DFT results

At the DFT-r2SCAN level, Co5Pd3 intermetallic (space group R3m) (at 2.5 GPa) shows a mean density of states in a window of roughly ±0.2 eV centred on EF of 0.829 states/eV per atom, a spin polarization near EF of -66.13 % and a max. atomic spin moment ms of 2.148 Bohr magnetons.

At the DFT-r2SCAN level, Pb2CdSnTe4 (space group R3m) shows a cell volume per atom of 32.5 Å³/atom.

At the LAK level, Ba2AlNbO6 (barium aluminum niobate) (space group Fm-3m) (biaxial ε∥ = -1%, (111) plane) (remark: doubtful: the result may have an error that comes from the set-up or the analysis) shows an effective mass of electrons of 1.09 m₀.

According to optPBE-vdW, Ni5CuP (nickel copper phosphide) (space group P4/mmm) (lattice fixed to that of Pt5CuP) has a net magnetic moment μ of 0.07 μB/atom.